First-principles data

[PBEsol] ordered Zr₀.₅Ti₀.₅Si(100) surface in No. 11, 5.1 Å thick film: density of states N(E) averaged over approximately EF ± 0.2 eV = 0.678 states/eV per atom
[PBEsol] Ru in No. 225: density of states N(E) averaged over approximately EF ± 0.2 eV = 1.043 states/eV per atom, mean Fermi velocity ⟨vF⟩ = 6.963 10⁵ m/s